Calculated properties

At the r2SCAN+rVV10 level, the band of the umbrella of SiH3 bonded to Si (mixed with the umbrella of SiH3 bonded to Ge; one mode per cell) at the reacting site after the step Si2H6(g) → SiH3* + SiH3* (at the two atoms of one dimer (bare Si and bare Ge)) on otherwise hydrogen-saturated 2×1 silicon (001) surface (in-plane cell area of 2.4 nm²) (remark: the product may have lower forms) shows a portion of the band attributable to the stated motion of 76 %. At the r2SCAN+rVV10 level, the band of the bend of OH bonded to Si (mixed with the Si-O stretch of OH bonded to Si; 3 modes per cell) at the reacting site after the step O-H* + O-HfCl3* → (O)2HfCl2* + HCl (earlier: HfCl4 binds at O-H and loses Cl as HCl) on amorphous SiO2 slab bearing 4.1 OH per square nanometer of surface (in-plane cell area of 1.5 nm²) (remark: one small patch, and a learned potential made the glass; the product may have lower forms; less sure, as it couples to atoms that were held) shows a portion of the band attributable to the stated motion of 56 %.